First-principles data

Within r2SCAN meta-GGA, MoO$_{40}$Sn$_4$TaTi$_{14}$ (P$\bar{1}$) is found to have a mass per unit volume of 5.22 g/cm³, a signed distance to the hull of all other phases (positive above) of 36 meV atom⁻¹ and an atomisation energy per atom of 6.36 eV atom⁻¹.
Within r2SCAN meta-GGA, Hf7Ta2C6Te3 (P63/mcm) is found to have a mass per unit volume of 12.39 g/cm³, a signed distance to the hull of all other phases (positive above) of 131 meV atom⁻¹, an atomisation energy per atom of 7.13 eV atom⁻¹ and a density of states at the Fermi energy of 0.25 per eV per atom.
Within r2SCAN meta-GGA, NaLiO (P4/nmm) is found to have a mass per unit volume of 2.57 g/cm³, a signed distance to the hull of all other phases (positive above) of 8 meV atom⁻¹ and an atomisation energy per atom of 3.49 eV atom⁻¹.
Within r2SCAN+rVV10, RbAg2NbS4 (I222) is found to have a mass per unit volume of 4.34 g/cm³, a signed distance to the hull of all other phases (positive above) of 42 meV atom⁻¹ and an atomisation energy per atom of 4.11 eV atom⁻¹.
Within r2SCAN+U, Ge$_7$NiO$_{32}$V$_8$ (Fmm2) is found to have a mass per unit volume of 5.33 g/cm³ and a signed distance to the hull of all other phases (positive above) of 21 meV atom⁻¹.
Be$_2$CaN$_{10}$OP$_4$Y$_2$ (P4bm) was studied in r2SCAN meta-GGA, where its mass per unit volume equals 4.00 g/cm³, its signed distance to the hull of all other phases (positive above) equals 55 meV atom⁻¹ and its atomisation energy per atom equals 5.51 eV atom⁻¹.
Within r2SCAN meta-GGA, La2CoNi (Amm2) is found to have a mass per unit volume of 6.81 g/cm³, a signed distance to the hull of all other phases (positive above) of 89 meV atom⁻¹, an atomisation energy per atom of 4.39 eV atom⁻¹ and a density of states at the Fermi energy of 0.66 per eV per atom.
yttrium oxyhydroxide (I4/m) was studied in r2SCAN meta-GGA, where its mass per unit volume equals 3.35 g/cm³, its signed distance to the hull of all other phases (positive above) equals 87 meV atom⁻¹ and its atomisation energy per atom equals 5.81 eV atom⁻¹.
Within r2SCAN meta-GGA, Bi$_2$MoTi$_4$W (P4/mmm) is found to have a mass per unit volume of 10.22 g/cm³, a signed distance to the hull of all other phases (positive above) of 154 meV atom⁻¹, an atomisation energy per atom of 4.67 eV atom⁻¹ and a density of states at the Fermi energy of 0.78 per eV per atom.
Mn3Ti2N5 (I4/mmm) was studied in r2SCAN meta-GGA, where its mass per unit volume equals 5.82 g/cm³, its signed distance to the hull of all other phases (positive above) equals 25 meV atom⁻¹, its atomisation energy per atom equals 5.41 eV atom⁻¹ and its density of states at the Fermi energy equals 0.33 per eV per atom.
Ga$_3$GeTe$_2$ (R3m) was studied in r2SCAN+rVV10, where its mass per unit volume equals 5.39 g/cm³, its signed distance to the hull of all other phases (positive above) equals 76 meV atom⁻¹, its atomisation energy per atom equals 3.24 eV atom⁻¹ and its density of states at the Fermi energy equals 0.24 per eV per atom.
Within r2SCAN meta-GGA, C$_6$KSb$_3$ (P$\bar{3}$m1) is found to have a mass per unit volume of 4.24 g/cm³, a signed distance to the hull of all other phases (positive above) of 67 meV atom⁻¹ and a density of states at the Fermi energy of 0.40 per eV per atom.